DFT results

r2SCAN gives HfCuIn in P63mc a lowest optical phonon at the zone centre (negative if imaginary) of 99.56 cm⁻¹.

r2SCAN predicts that In4GaSb5 in I-4 has a lowest optical phonon at the zone centre (negative if imaginary) of 53.04 cm⁻¹, a mean lattice thermal conductivity at 300 K of 11.75 W/(m K), a lattice thermal conductivity across the c axis at 300 K of 11.89 W/(m K), a lattice thermal conductivity along the c axis at 300 K of 11.45 W/(m K) and a mean lattice thermal conductivity at 300 K with a single isotope of each element of 11.80 W/(m K).

r2SCAN predicts that Mg₅S₄Te in I4̄m2 ((001) biaxial strain, ε = -1%) has a lowest optical phonon at the zone centre (negative if imaginary) of 52.50 cm⁻¹, a mean electronic relative permittivity of 4.081, a long-wavelength refractive index (mean over directions) of 2.020 and a birefringence (extraordinary less ordinary index) of -0.002.

PBEsol predicts that PdSe₂F in C222₁ (ε_[100] = +3%, uniaxial) has a lowest optical phonon at the zone centre (negative if imaginary) of 57.83 cm⁻¹.

PBEsol gives Mn₃Ga₂Al in Cmmm ([010], [001] shear strain component = +4.5%) a lowest optical phonon at the zone centre (negative if imaginary) of 160.6 cm⁻¹.

r2SCAN gives YLu₃Sb₂S₂ in Cm a lowest optical phonon at the zone centre (negative if imaginary) of 66.45 cm⁻¹.

SevenNet-l3i5 (machine-learned potential) gives Pb₂CdSnTe₄ in R3m (ε_[0001] = +2%, uniaxial) a lowest optical phonon at the zone centre (negative if imaginary) of 22.92 cm⁻¹.

PET-OMat-S (machine-learned potential) gives Ti₆Nb₃NiPd₂ in Cmmm a lowest optical phonon at the zone centre (negative if imaginary) of 65.22 cm⁻¹.